Calculated properties

a-InGaZnO (In:Ga:Zn = 2:1:2), H atom (neighbours Zn at 1.64 Å (which has 3 O), Ga at 1.66 Å (4 O), In at 2.23 Å (4 O); nearest O at 2.33 and 2.48 Å) at an O vacancy with one H 3.6 Å away (charge 0; as H on metal; the missing O was bonded to 1 In, 1 Ga and 1 Zn; the metals nearest to the vacant site are In at 1.9 Å, In at 2.0 Å, In at 2.1 Å, In at 3.3 Å and In at 3.8 Å)
functional: HSE06 on r²SCAN geometries
remark: not checked against measurements; a learned potential made the glass; this form is never the stable one in HSE06
Fermi contact term of the ¹H hyperfine interaction: 17.1 MHz
weakest principal hyperfine coupling to the hydrogen-1 nucleus: 15.1 MHz
¹H hyperfine interaction along the principal axis of second-strongest coupling: 16.1 MHz
principal value of A(¹H) with the largest magnitude: 20.1 MHz

amorphous In-Ga-Zn oxide (In:Ga:Zn = 2:3:1), H atom (neighbours Ga at 1.54 Å (which has 3 O); nearest O at 2.64 and 2.77 Å) at an O vacancy with one H 2.3 Å away (charge 0; as H on metal; the missing O was bonded to 2 Ga and 1 Zn; the metals nearest to the vacant site are Ga at 1.6 Å, Zn at 2.6 Å, Ga at 2.9 Å, Zn at 3.4 Å and Ga at 3.4 Å)
functional: DFT-r2SCAN
remark: not checked against measurements; a learned potential made the glass; this form is never the stable one in HSE06
Fermi contact term of the ¹H hyperfine interaction: 36.8 MHz
weakest principal hyperfine coupling to the hydrogen-1 nucleus: 33.1 MHz
¹H hyperfine interaction along the principal axis of second-strongest coupling: 34.2 MHz
principal value of A(¹H) with the largest magnitude: 43.1 MHz